Computed values

Q: What does DFT (r2SCAN) give for Bi2Dy4S9 (Pnma)?
A: The m_h* (∥ a) is 0.81 mₑ, the c-axis hole effective mass is 0.89 mₑ and the hole effective mass along b is 2.2 mₑ.

Q: What does r²SCAN+rVV10 give for C7H3NO4Pb (P21/c)?
A: The c-axis hole effective mass is 2.5 mₑ, the hole effective mass along b is 4.6 mₑ and the m_h* (∥ a) is 18 mₑ.

Q: What does DFT (r2SCAN) give for Cu2NiSnSe4 (P1)?
A: The hole mass 9° off [110] is 0.80 mₑ, the effective mass of holes at 15° to the ab-plane normal is 2.5 mₑ and the hole mass 17° off [1−10] is 2.9 mₑ.

Q: What does DFT (r2SCAN) give for Cu10MgO2(PO4)6 (P-1)?
A: The hole mass 16° off [1−10] is 23 mₑ and the hole effective mass at 22° from the normal to the bc plane is 32 mₑ.